Calculated properties

According to DD-r2SCANH with spin-orbit coupling, InGeAsO6 (space group P321) has a calculated electronic band gap of 4.9 eV. According to r2SCANh, Mo8IrIn15O48 (space group #42) has a calculated electronic band gap of 1.0 eV. According to DD-r2SCANH with spin-orbit coupling, ScYSe3 (space group #70) has a calculated electronic band gap of 1.6 eV. At the r2SCANh level, ZrTi8Si15O48 (space group P1) shows a calculated electronic band gap of 4.8 eV. At the r2SCANh level, NbMgO3 (space group #2) shows a calculated electronic band gap of 1.6 eV. At the DFT (r2SCAN) level, lutetium pyrogermanate (space group #62) shows a calculated electronic band gap of 4.2 eV. At the hybrid DFT (HSE06) level, SnMg5K2O8 (space group #166) shows a calculated electronic band gap of 4.2 eV. At the hybrid DFT (HSE06) level, MnGeF8 (space group #12) shows a calculated electronic band gap of 3.8 eV.